{"formula": "N at a subsurface interstitial site of Al-terminated RuAl(100)", "case": "the most weakly bound atom of an adsorbed layer of 5.6 N atoms/nm² (4 per cell), with the others left on the surface, most stable site up to 2.15 Å deep", "xc": "rev-vdW-DF2", "remark": "metastable, as a structure with another adatom moved lies lower", "largest displacement of a host atom (in the cell, from all its N atoms together) [Å]": 0.70, "strain energy of the host lattice (in the cell, from all its N atoms together) [eV]": 3.12}
{"formula": "amorphous InGaZnO4 of low density (5.53 g/cm³)", "case": "O atom (bonded to 2 In and 1 Ga; 3.16 Å from the defect) at interstitial H (charge -1; as a hydroxyl; nearest metals Zn at 2.3 Å, In at 2.5 Å, In at 2.6 Å, In at 3.0 Å and Ga at 3.5 Å)", "xc": "r2SCAN", "remark": "such values missed their lab check; a learned potential made the glass; metals trap two of the electrons, and in HSE06 such forms are almost never as stable as charge +1; includes a lasting rearrangement of the glass", "quadrupole coupling C_Q of ¹⁷O [MHz]": 4.27, "field-gradient asymmetry η": 0.19}
{"formula": "Si", "case": "Ta_Si, charge -1, spin 1, about Td symmetry, nucleus: Ta with 4 Si at 2.49 Å, part of the defect and with the most spin", "xc": "PBEsol on HSE06 geometries", "remark": "transition-metal guests' couplings missed their lab check; the orbital term is left out, and may be large; the isotropic part lacks core polarization", "axial ¹⁸¹Ta hyperfine coupling b (A∥ = a + 2b) [MHz]": 0.00}
{"formula": "the gas-phase reaction Al(EtCp)(CH3)2 → Al(cyclo[C(CH2CH2)CHCHCHCH])(CH3) + CH4", "xc": "ωB97M-V//PBE0-D3(BJ)", "remark": "not checked against measurements", "reaction enthalpy at 298 K [kJ/mol]": 61.1}
{"formula": "clean (0001) surface of ruthenium", "case": "reaction Ru(dmbd)(CO)3 → Ru(dmbd)(CO)2* + CO* (Ru(dmbd)(CO)3 = tricarbonyl(2,3-dimethylbutadiene)ruthenium) at a full inhibitor layer of aniline (bound by aniline → C6H6N* + ½ H2; 1.9 per nm²), 1.57 nm² cell", "xc": "rev-vdW-DF2//r2SCAN+rVV10", "remark": "not checked against measurements", "reaction energy (from the separated reactants to the adsorbed products) [eV]": -3.71}
{"formula": "CdI2-type HfS₂", "case": "Wᵢ", "xc": "HSE06", "remark": "a lower state may be missing; a charge may not be stable; a further charge may be stable; this method missed its lab check", "highest stable charge [e]": 4}
{"formula": "4-atom tantalum nucleus on the clean distorted cubic TaN(100) surface", "case": "lowest flat-lying form", "xc": "PBEsol", "remark": "a soft, vacancy-free slab, unlike the real crystal", "shortest Ta-Ta distance within the cluster [Å]": 2.62, "shortest distance to a surface N atom [Å]": 2.01, "net Bader charge on the cluster [e]": 1.09, "net Hirshfeld spin moment on the cluster [μB]": 0.0, "adhesion energy against the free cluster frozen in this shape (positive if bound) [eV]": 14.26}
{"formula": "AbC AcB-stacked antiparallel bilayer SnSe₂", "case": "under a vertical pressure of 1 GPa, sites lettered from the bottom, anions in capitals", "xc": "HSE06 on r2SCAN+rVV10 geometries", "remark": "not checked against measurements", "valence band maximum relative to the vacuum above (at 0.29 of the way from Γ to M) [eV]": -6.474, "share of the valence band maximum on layer 1 from the bottom [%]": 57, "share of the valence band maximum on layer 2 from the bottom [%]": 43, "conduction band minimum relative to the vacuum above (at M) [eV]": -5.162, "share of the conduction band minimum on layer 1 from the bottom [%]": 36, "share of the conduction band minimum on layer 2 from the bottom [%]": 64}
{"formula": "amorphous In-Ga-Zn oxide (In:Ga:Zn = 2:1:1)", "case": "In atom (bonded to 5 O; 2.59 Å from the defect) at interstitial H (charge +1; as a hydroxyl; nearest metals Ga at 2.5 Å, In at 2.6 Å, In at 2.6 Å, Zn at 2.8 Å and In at 2.9 Å)", "xc": "LAK on r2SCAN geometries", "remark": "such values missed their lab check, which had only other elements; a learned potential made the glass", "quadrupole coupling C_Q of ¹¹⁵In [MHz]": 142}
{"formula": "isolated slab with 8 metal-atom layers built from bulk ferroelectric Pca21 HfO₂ in the (011) orientation", "case": "polar axis c, with 3 × (O added as a peroxide) on each face per 37 Å² cell", "xc": "r2SCAN+rVV10", "remark": "not checked against measurements; the k-mesh can miss a band edge", "electron affinity (from the bulk band edge, polarization's positive face) [eV]": 2.84, "electron affinity (from the bulk band edge, polarization's negative face) [eV]": 4.08}
{"formula": "the aqueous cleavage of the Si-Ge bond of SiF3-GeH3 (a cluster model of SiGe) by water", "case": "3 further explicit waters, in pure water, associative path", "xc": "ωB97M-V/SMD//B3LYP-D4", "remark": "this method missed its lab check", "electronic energy of the reactant complex relative to the separated reactants [kJ/mol]": -22.1, "electronic energy of the first transition state relative to the separated reactants (Si-O forms and H transfer) [kJ/mol]": 10.0, "electronic energy of the intermediate relative to the separated reactants (adduct) [kJ/mol]": -36.4, "electronic energy of the second transition state relative to the separated reactants (Si-Ge breaks and 2 H transfers) [kJ/mol]": 37.3, "electronic energy of the product complex relative to the separated reactants [kJ/mol]": -119.5}
{"formula": "cobalt silicide CoSi₂", "sg": "Fm3̄m, No. 225", "case": "isolated [100] wire in vacuum, 0.6 nm in diameter,, 12 atoms per repeat, as Co4Si8, 300 K, current along the wire", "xc": "PBEsol on rescaled r2SCAN geometries", "remark": "not checked against measurements; partly reconstructed from the ideal cut", "ballistic conductance [G₀]": 1.29, "ballistic conductance per cross-sectional area [×10¹⁵ S/m²]": 0.353, "ratio to the bulk's ballistic conductance per area": 0.438, "ratio to the bulk's conductivity (at the same constant relaxation time)": 0.104, "share of the ballistic conductance in the majority spin channel [%]": 45}
{"formula": "the reaction MoO2F* → MoO2* + F* on Mo(321)", "xc": "optB88-vdW//rev-vdW-DF2", "remark": "this method puts whole depositions too far uphill", "reaction energy (each species adsorbed separately) [eV]": -0.98}
{"formula": "gas-phase dissociative ionization e⁻ + GeH3(OiPr) → GeH3⁺ + OiPr + 2 e⁻", "xc": "r2SCAN-D4//ωB97X-D3(BJ)", "remark": "not checked against measurements", "thermochemical threshold energy at 0 K [eV]": 11.65}
{"formula": "hydroxylated anatase TiO2(001), with 4.7 terminal OH per nm²", "case": "reaction O-H* + (O)2TiCl2* → (O)3TiCl* + HCl (later ligand exchange; following O-H* + TiCl4 → O-TiCl3* + HCl and then O-H* + O-TiCl3* → (O)2TiCl2* + HCl; the grafted Ti is bonded to two O of the surface), 1.28 nm² cell", "xc": "transition-state theory on ωB97M-V//r2SCAN+rVV10", "remark": "r2SCAN+rVV10 missed its lab check on barriers; may be largely strain", "log10 of the rate constant of crossing the barrier in s⁻¹ (100 °C)": -5.1, "log10 of the rate constant of crossing the barrier in s⁻¹ (200 °C)": -1.7, "log10 of the rate constant of crossing the barrier in s⁻¹ (300 °C)": 0.6, "log10 of the rate constant of crossing the barrier in s⁻¹ (400 °C)": 2.2}
{"formula": "beta-Si₃N₄", "case": "nearest-neighbor Si_N–Hᵢ pair, charge -1, spin 1/2, on the N site with 3 Si at a mean 1.74 Å, about C1 symmetry, nucleus: N with 3 Si at 1.72 to 1.77 Å, 3.63 Å from the atom with the most spin", "xc": "r2SCAN on HSE06 geometries", "remark": "this charge is never the stable one; in a test radical the isotropic part was over 25% off the all-electron value", "isotropic ¹⁴N hyperfine coupling a [MHz]": 13.8, "axial ¹⁴N hyperfine coupling b (A∥ = a + 2b) [MHz]": 1.38}
{"formula": "SiHMe3 adsorbed on a free monolayer of WSe2", "case": "coverage 0.66 per nm², intact", "xc": "r2SCAN+rVV10", "net Bader charge on the adsorbate [e]": -0.02, "vacuum level shift on adsorption [eV]": 0.10}
{"formula": "dried a-SiO₂ with strained, exposed Si sites and 1.4 free OH/nm²", "case": "MoO2Cl2 adsorbed on a full inhibitor layer of aniline (bound by aniline → C6H6N* + H*; 1.4 per nm²), less one molecule per cell,, 1.45 nm² cell", "xc": "rev-vdW-DF2//r2SCAN+rVV10", "remark": "not checked against measurements; one patch of a glass that a learned potential made; the slab has a lower form", "molecular adsorption energy (negative if bound) [eV]": -0.72}
{"formula": "reaction VI(g) → V(g) + I(g)", "xc": "ωB97M-V//ωB97X-D3(BJ)", "remark": "not checked against measurements; includes a large, rough spin-orbit shift; a ground state's spin is unsure", "bond dissociation energy at 0 K [eV]": 2.89}
{"formula": "wurtzite-structure ZnS with 25% of its cation sites occupied by Cd", "case": "stress-free, one quasi-random Zn36Cd12S48 cell", "xc": "r2SCAN+rVV10", "effective coordination number of Zn": 4.0, "mean bond length of Zn [Å]": 2.336, "effective coordination number of Cd": 4.0, "mean bond length of Cd [Å]": 2.510, "effective coordination number of S": 3.9, "mean bond length of S [Å]": 2.367}
{"formula": "amorphous oxide with a metal composition of In:Ga:Zn = 10:1:1", "case": "O atom (bonded to 3 In; 3.14 Å from the defect) at an O vacancy (charge +2; the missing O was bonded to 3 In; nearest metals In at 1.7 Å, In at 2.3 Å, In at 2.4 Å, In at 3.1 Å and In at 3.3 Å)", "xc": "HSE06 on r2SCAN geometries", "remark": "such values missed their lab check; a learned potential made the glass; includes a lasting rearrangement of the glass", "quadrupole coupling C_Q of ¹⁷O [MHz]": 4.17}
{"formula": "isolated slab with 8 metal-atom layers built from bulk ferroelectric Pca21 Hf₀.₅Zr₀.₅O₂ in the (101) orientation", "case": "polar axis c, Hf and Zr in alternate planes, with 1 × (O replaced by N on the positive face and O replaced by F on the negative face) per 37 Å² cell", "xc": "HSE06 on r2SCAN+rVV10 geometries", "remark": "not checked against measurements", "surface energy (mean of both faces, relative to the crystal and free HF and NH3 and H2O at 0 K) [J/m²]": 1.7, "energy relative to the bulk monoclinic (P21/c) phase and free HF and NH3 and H2O at 0 K [meV per cation]": 559.4, "energy of the crystal that it was cut from relative to the bulk monoclinic (P21/c) phase [meV per cation]": 66.5, "energy change from the bare film (per pair of charges put on the faces, taking up HF and NH3 and giving off H2O, negative if favorable) [eV]": -0.364, "vacuum level at the polarization's positive face minus that at its negative face [eV]": -0.60, "change in ionisation energy from the bare film (from the bulk band edge, mean of both faces) [eV]": 0.47}
{"formula": "Pca2₁ HfO₂ with 9.38% Ce on the cation sites", "case": "stress-free, one quasi-random Hf29Ce3O64 cell, single domain, axis 1 the long one and 3 along the polarization as counted from fluorite", "xc": "r2SCAN", "remark": "not checked against measurements", "piezoelectric constant d33 [pm/V]": -2.0, "piezoelectric constant d31 [pm/V]": -3.7, "piezoelectric constant d32 [pm/V]": -1.5, "piezoelectric constant d15 [pm/V]": -3.1, "piezoelectric constant d24 [pm/V]": 7.0, "piezoelectric constant d33,f of a clamped film (along c) [pm/V]": -3.58}
{"formula": "N on O's site in amorphous In-Ga-Zn oxide (In:Ga:Zn = 3:2:1)", "case": "charge -1, as a nitride ion, with N bonded to Ga at 1.89 Å, Zn at 1.91 Å, In at 2.14 Å, In at 2.24 Å", "xc": "r2SCAN", "remark": "a learned potential made the glass", "highest harmonic wavenumber of the defect's atoms, with the host held [cm-1]": 716, "Bader charge of that N [e]": -1.56}